At the DFT-PBEsol level, orthorhombic Si6Sn2CGe3 (Fmm2, #42) shows a theoretical band gap of 0.00 eV.